Crystal, Space group, Theory, Result
Y2Ag3Ga, Pmm2, r²SCAN, number of electrons in occupied 4d states per Y atom 2.1; DOS-weighted average of E − E_F over occupied Y 4d states -2.17 eV; number of electrons in occupied 4d states per Ag atom 9.7; DOS-weighted average of E − E_F over occupied Ag 4d states -5.16 eV; number of electrons in occupied 4s states per Ga atom 1.3; DOS-weighted average of E − E_F over occupied Ga 4s states -6.44 eV
intermetallic CaCoZn, #8, r²SCAN, number of electrons in occupied 3d states per Co atom 8.0; DOS-weighted average of E − E_F over occupied Co 3d states -2.15 eV; number of electrons in occupied 3d states per Zn atom 10; DOS-weighted average of E − E_F over occupied Zn 3d states -7.34 eV
Al3O3N, #62, r²SCAN, "number of electrons in occupied 3p states per Al atom 0.7; aluminum 3p band centre (filled states only, valence band top at zero) -4.33 eV; number of electrons in occupied 2p states per O atom 5.2; oxygen 2p band centre (filled states only, valence band top at zero) -4.19 eV; number of electrons in occupied 2p states per N atom 4.7; nitrogen 2p band centre (filled states only, valence band top at zero) -1.45 eV"
HgZrF6, Fm-3m, r²SCAN, "number of electrons in occupied 5d states per Hg atom 9.9; mercury 5d band centre (filled states only, valence band top at zero) -2.97 eV; number of electrons in occupied 4d states per Zr atom 1.5; zirconium 4d band centre (filled states only, valence band top at zero) -2.96 eV; number of electrons in occupied 2p states per F atom 5.6; fluorine 2p band centre (filled states only, valence band top at zero) -2.04 eV"
C15H13Br2MnN3, #2, r²SCAN+rVV10, "number of electrons in occupied 2p states per C atom 2.7; carbon 2p band centre (filled states only, valence band top at zero) -5.65 eV; number of electrons in occupied 4p states per Br atom 5.7; bromine 4p band centre (filled states only, valence band top at zero) -2.16 eV"
intermetallic ZnIn6Bi, #12, r²SCAN, number of electrons in occupied 6s states per Bi atom 1.8; DOS-weighted average of E − E_F over occupied Bi 6s states -10.67 eV; number of electrons in occupied 6p states per Bi atom 3.2; DOS-weighted average of E − E_F over occupied Bi 6p states -2.54 eV
Sc2La2Ge2C, #139, r²SCAN, number of electrons in occupied 4p states per Ge atom 3.2; DOS-weighted average of E − E_F over occupied Ge 4p states -1.75 eV; number of electrons in occupied 2p states per C atom 3.3; DOS-weighted average of E − E_F over occupied C 2p states -2.28 eV
nickel iridium germanide NiIrGe2, #11, r²SCAN, number of electrons in occupied 3d states per Ni atom 8.8; DOS-weighted average of E − E_F over occupied Ni 3d states -2.28 eV; number of electrons in occupied 5d states per Ir atom 8.1; DOS-weighted average of E − E_F over occupied Ir 5d states -3.24 eV; number of electrons in occupied 4s states per Ge atom 1.5; DOS-weighted average of E − E_F over occupied Ge 4s states -9.17 eV
bismuth manganese oxynitrate, #149, r²SCAN+U+rVV10, "number of electrons in occupied 6s states per Bi atom 1.7; bismuth 6s band centre (filled states only, valence band top at zero) -8.70 eV; number of electrons in occupied 6p states per Bi atom 1.3; bismuth 6p band centre (filled states only, valence band top at zero) -4.43 eV; number of electrons in occupied 3d states per Mn atom 4.8; manganese 3d band centre (filled states only, valence band top at zero) -4.46 eV"
intermetallic CrAu14Zn, #38, r²SCAN, number of electrons in occupied 3d states per Cr atom 5.0; DOS-weighted average of E − E_F over occupied Cr 3d states -1.66 eV; number of electrons in occupied 5d states per Au atom 9.8; DOS-weighted average of E − E_F over occupied Au 5d states -4.41 eV; number of electrons in occupied 3d states per Zn atom 10; DOS-weighted average of E − E_F over occupied Zn 3d states -7.71 eV
intermetallic CaPd2In2, #129, r²SCAN, number of electrons in occupied 4d states per Pd atom 9.4; DOS-weighted average of E − E_F over occupied Pd 4d states -3.13 eV; number of electrons in occupied 5s states per In atom 1.3; DOS-weighted average of E − E_F over occupied In 5s states -5.76 eV; number of electrons in occupied 5p states per In atom 2.2; DOS-weighted average of E − E_F over occupied In 5p states -2.57 eV
cesium thulium bismuth selenide Cs3Tm2BiSe6, #12, r²SCAN+rVV10, "number of electrons in occupied 4p states per Se atom 4.9; selenium 4p band centre (filled states only, valence band top at zero) -1.50 eV"
BiGdO2Br2, #99, r²SCAN+rVV10, "number of electrons in occupied 6p states per Bi atom 1.4; bismuth 6p band centre (filled states only, valence band top at zero) -3.45 eV; number of electrons in occupied 2p states per O atom 4.9; oxygen 2p band centre (filled states only, valence band top at zero) -2.52 eV; number of electrons in occupied 4p states per Br atom 5.4; bromine 4p band centre (filled states only, valence band top at zero) -1.56 eV"
terbium metaborate, #60, r²SCAN, "number of electrons in occupied 5d states per Tb atom 1.1; terbium 5d band centre (filled states only, valence band top at zero) -3.14 eV; number of electrons in occupied 2p states per B atom 1.1; boron 2p band centre (filled states only, valence band top at zero) -5.34 eV; number of electrons in occupied 2p states per O atom 4.9; oxygen 2p band centre (filled states only, valence band top at zero) -3.09 eV"
intermetallic ScCoSn, #63, r²SCAN, number of electrons in occupied 3d states per Sc atom 2.0; DOS-weighted average of E − E_F over occupied Sc 3d states -1.91 eV; number of electrons in occupied 3d states per Co atom 7.9; DOS-weighted average of E − E_F over occupied Co 3d states -1.82 eV; number of electrons in occupied 5s states per Sn atom 1.4; DOS-weighted average of E − E_F over occupied Sn 5s states -8.00 eV
hafnium titanium carbide HfTi3C4, #221, r²SCAN, number of electrons in occupied 5d states per Hf atom 2.9; number of electrons in occupied 3d states per Ti atom 2.7; number of electrons in occupied 2p states per C atom 3.3; DOS-weighted average of E − E_F over occupied C 2p states -2.96 eV
titanium ruthenium selenide Ti3RuSe6, #148, r²SCAN, number of electrons in occupied 3d states per Ti atom 2.8; DOS-weighted average of E − E_F over occupied Ti 3d states -2.84 eV; number of electrons in occupied 4d states per Ru atom 7.2; DOS-weighted average of E − E_F over occupied Ru 4d states -2.53 eV; number of electrons in occupied 4p states per Se atom 4.5; DOS-weighted average of E − E_F over occupied Se 4p states -3.93 eV
GaTiSe3, Pnma, r²SCAN+rVV10, "number of electrons in occupied 4s states per Ga atom 1.0; gallium 4s band centre (filled states only, valence band top at zero) -8.17 eV; number of electrons in occupied 4p states per Ga atom 1.7; number of electrons in occupied 3d states per Ti atom 2.7; titanium 3d band centre (filled states only, valence band top at zero) -2.45 eV; number of electrons in occupied 4p states per Se atom 4.5"
Sc2Ni2Sn, Cmmm, r²SCAN, number of electrons in occupied 5p states per Sn atom 3.2; DOS-weighted average of E − E_F over occupied Sn 5p states -2.92 eV
LiGdCu2F8, I422, r²SCAN+U, "number of electrons in occupied 5d states per Gd atom 0.9; gadolinium 5d band centre (filled states only, valence band top at zero) -3.19 eV; number of electrons in occupied 4f states per Gd atom 7.0; gadolinium 4f band centre (filled states only, valence band top at zero) -1.30 eV; number of electrons in occupied 3d states per Cu atom 9.1; copper 3d band centre (filled states only, valence band top at zero) -2.39 eV"
intermetallic AgGa6Sn, #2, r²SCAN, number of electrons in occupied 4d states per Ag atom 9.7; DOS-weighted average of E − E_F over occupied Ag 4d states -5.31 eV; number of electrons in occupied 4s states per Ga atom 1.2; DOS-weighted average of E − E_F over occupied Ga 4s states -5.69 eV; number of electrons in occupied 4p states per Ga atom 1.9; DOS-weighted average of E − E_F over occupied Ga 4p states -3.94 eV
BiGeTe3, #12, r²SCAN+rVV10, number of electrons in occupied 5s states per Te atom 1.8; DOS-weighted average of E − E_F over occupied Te 5s states -11.03 eV; number of electrons in occupied 5p states per Te atom 4.2; DOS-weighted average of E − E_F over occupied Te 5p states -2.55 eV
potassium thallium mercury chloride KTlHg2Cl8, #2, r²SCAN+rVV10, "number of electrons in occupied 3p states per K atom 6.0; potassium 3p band centre (filled states only, valence band top at zero) -11.19 eV; number of electrons in occupied 6s states per Tl atom 1.1; thallium 6s band centre (filled states only, valence band top at zero) -5.79 eV; number of electrons in occupied 6p states per Tl atom 1.3; number of electrons in occupied 5d states per Hg atom 9.9"
lanthanum silver tin selenide LaAgSn2Se4, #10, r²SCAN+rVV10, "number of electrons in occupied 4d states per Ag atom 9.9; silver 4d band centre (filled states only, valence band top at zero) -3.80 eV; number of electrons in occupied 5d states per La atom 1.8; number of electrons in occupied 4f states per La atom 0.2; lanthanum 4f band centre (filled states only, valence band top at zero) -2.16 eV; number of electrons in occupied 5s states per Sn atom 1.9"